| Crystal | Case | Method | Remark | Result |
|---|---|---|---|---|
| SiH4 on chlorinated m-HfO2(-111) with 2.3 on-top and 6.9 bridge-bonded Cl per nm² | molecular adsorbate, areal density 0.76 nm⁻² | r2SCAN+rVV10 | - | deformation energy of the surface 0.00 eV; adsorbate preparation energy 0.00 eV; interaction energy between the distorted adsorbate and distorted surface -0.18 eV; dispersion component of the adsorption energy from the nonlocal correlation functional -0.13 eV; ΔZPVE upon adsorption 0.03 eV; highest harmonic wavenumber of the adsorbate 2248 cm^-1 |
| TiCl4/TiC(100) adsorption system with a bare substrate | molecular adsorbate, areal density 0.82 nm⁻² | r2SCAN+rVV10 | - | deformation energy of the surface 0.57 eV; adsorbate preparation energy 2.80 eV; interaction energy between the distorted adsorbate and distorted surface -6.47 eV; dispersion component of the adsorption energy from the nonlocal correlation functional -0.65 eV; ΔZPVE upon adsorption 0.04 eV; highest harmonic wavenumber of the adsorbate 687 cm^-1 |
| RuCp2 adsorbed on α-cristobalite SiO2(101) with 4.9 Si-CH3 per nm² | molecular adsorbate, areal density 0.61 nm⁻² | r2SCAN+rVV10 | - | deformation energy of the surface 0.04 eV; adsorbate preparation energy 0.00 eV; interaction energy between the distorted adsorbate and distorted surface -0.60 eV; dispersion component of the adsorption energy from the nonlocal correlation functional -0.41 eV |
| C2H6 on hydroxylated bixbyite Y2O3(111) with 3.1 bridging OH per nm² | molecular adsorbate, areal density 0.52 nm⁻² | r2SCAN+rVV10 | - | deformation energy of the surface 0.01 eV; adsorbate preparation energy 0.01 eV; interaction energy between the distorted adsorbate and distorted surface -0.43 eV; dispersion component of the adsorption energy from the nonlocal correlation functional -0.22 eV |
| HfCl4/cubic TaN(100) adsorption system (bare surface, distorted) | molecular adsorbate, areal density 0.65 nm⁻² | r2SCAN+rVV10 | the thin slab distorts; the surface is metastable, as it has a lower form | deformation energy of the surface 1.15 eV; adsorbate preparation energy 2.98 eV; interaction energy between the distorted adsorbate and distorted surface -8.36 eV; dispersion component of the adsorption energy from the nonlocal correlation functional -0.82 eV; ΔZPVE upon adsorption 0.04 eV; highest harmonic wavenumber of the adsorbate 307 cm^-1 |
| hydroxylated monoclinic ZrO2(-111) (4.5 bridging OH per nm²) with adsorbed COS | molecular adsorbate, areal density 0.75 nm⁻² | r2SCAN+rVV10 | a bond of the surface opens | deformation energy of the surface 1.34 eV; adsorbate preparation energy 2.04 eV; interaction energy between the distorted adsorbate and distorted surface -4.54 eV; dispersion component of the adsorption energy from the nonlocal correlation functional -0.28 eV; ΔZPVE upon adsorption 0.06 eV; highest harmonic wavenumber of the adsorbate 1574 cm^-1 |
| SiH3(NiPr2) adsorbed on bare W(110) | coverage 0.88 per nm², intact | r2SCAN+rVV10 | partly dissociated, with a bond stretched by over 18%; at best metastable, as a reacted form is lower in r2SCAN+rVV10 | deformation energy of the surface 0.17 eV; adsorbate preparation energy 2.80 eV; interaction energy between the distorted adsorbate and distorted surface -6.66 eV; dispersion component of the adsorption energy from the nonlocal correlation functional -0.65 eV |
| Ru(EtCp)2 adsorbed on bare Cu2O(111) | molecular adsorbate, areal density 0.81 nm⁻² | r2SCAN+rVV10 | the surface is metastable, as it has a lower form | deformation energy of the surface 0.46 eV; adsorbate preparation energy 0.16 eV; interaction energy between the distorted adsorbate and distorted surface -2.27 eV; dispersion component of the adsorption energy from the nonlocal correlation functional -0.72 eV |